Ca3Sn2O7 in Cmcm
functional: r2SCAN meta-GGA
∂Eg/∂p: 61.5 meV/GPa
calculated volume deformation potential of the band gap aV: -8.99 eV
calculated direct-gap volume deformation potential aV: -9.00 eV
B: 146 GPa

BaSr2PtO6 in P21/c
functional: r2SCAN meta-GGA
44 component of the elastic stiffness tensor in Voigt notation: 32.0 GPa
55 component of the elastic stiffness tensor in Voigt notation: 36.8 GPa
66 component of the elastic stiffness tensor in Voigt notation: 33.4 GPa
15 component of the elastic stiffness tensor in Voigt notation: -0.1 GPa
25 component of the elastic stiffness tensor in Voigt notation: -13.2 GPa
35 component of the elastic stiffness tensor in Voigt notation: 8.9 GPa

CuAmOTe in P4/nmm
functional: r2SCAN meta-GGA
mean Cu Bader volume: 14.3 Å3
mean Am Bader volume: 19.7 Å3
mean O Bader volume: 12.6 Å3
mean Te Bader volume: 32.2 Å3

LaNiAl6 in P4/mmm
functional: r2SCAN meta-GGA
magnitude of the Ni quadrupole coupling constant: 0.985 MHz
position of the highest-frequency peak in the nickel NQR spectrum: 0.493 MHz